DFT results

formula  symmetry  functional  computed band gap Eg [eV]
Rb4NiPd3F12  R-3m  r2SCAN+U  1.97
KLiCd3O4  Cm  HSE06  2.04
K4MgTe3O12  Im-3m  HSE06  1.75
Ca2Ag3Zn14  R3m  r²SCAN  0.00
Nb2Se3S  P3m1  LDA  0.00
Cs3SbS3  R3m  HSE06  3.41
scheelite calcium tungstate  -  PBE  4.12
arsenic trifluoride (AsF3)  Pna2_1  HSE06  6.77
Ba2OI2  Ibam  an optimally tuned hybrid with spin-orbit coupling  4.63
Ba3La4O9  R3  r²SCAN  3.66
Cs2FeVF6  Fm-3m  r2SCAN+U  2.27
Cu3In3SiSe8  P-4  r2SCAN+rVV10  0.69